DFT results

MoTe2, doped with 10^20.35 cm⁻³ Nb, grown at 800 °C with anion share 0.6 and 10^−4 bar of hydrogen, annealed at 675 °C by r2SCAN (remark: in holes, at the solubility limit) => log10 of the maximum achievable doping in cm⁻³ 21.07